First-principles data

SiHN(CH₃)₂ surface species on a Mo₃Si(110) slab with silicon termination by rev-vdW-DF2 (remark: some starts fell apart, so it may be short-lived) => adsorbate net charge from Bader charge analysis -0.07 e, work function shift on adsorption at 1 adsorbate per 1.35 nm² -0.47 eV, top harmonic vibrational frequency of the adsorbed species 3025 cm-1
Ti(NMe2)4 adsorbed on bare Ir(111), coverage 0.98 per nm², intact by r²SCAN+rVV10 => Q_Bader(adsorbate), net 0.29 e, ΔΦ -2.22 eV
N₂ adsorbed on fluorinated monoclinic HfO₂(001) with 7.6 bridging F per nm², coverage 0.95 per nm², intact by r²SCAN+rVV10 (remark: one of several forms of this termination; the surface is metastable, as it has a lower form) => Q_Bader(adsorbate), net 0.02 e, vacuum level shift upon adsorption -0.28 eV
Al(Me-amd)I adsorbed on Al/Sc-terminated Al3Sc(111), Me-amd: N,N'-dimethylacetamidinate by rev-vdW-DF2 => adsorbate net charge from Bader charge analysis -0.26 e, work function shift on adsorption at 1 adsorbate per 1.16 nm² -0.73 eV, top harmonic vibrational frequency of the adsorbed species 3054 cm-1
atomic O adsorbed on bare bixbyite Y2O3(111), coverage 0.52 per nm² by r²SCAN+rVV10 => Q_Bader(adsorbate), net -0.74 e, vacuum level shift upon adsorption 0.07 eV, absolute value of the Hirshfeld magnetic moment on the adsorbate 0.00 μ_B
iPrOH adsorbed on Si(110), with one H on each top Si atom, coverage 0.80 per nm², intact by r²SCAN+rVV10 => Q_Bader(adsorbate), net -0.01 e, vacuum level shift upon adsorption -0.09 eV
NH₂ adsorbed on the clean MgO(100) surface, coverage 0.71 per nm², intact by r²SCAN+rVV10 => Q_Bader(adsorbate), net -0.16 e, vacuum level shift upon adsorption -0.22 eV, absolute value of the Hirshfeld magnetic moment on the adsorbate 0.79 μ_B
SiH3(NMe2) adsorbed on β-Si3N4(0001) with 6.0 F and 6.0 NH per nm², coverage 0.67 per nm², intact by r²SCAN+rVV10 => Q_Bader(adsorbate), net 0.05 e, vacuum level shift upon adsorption -0.15 eV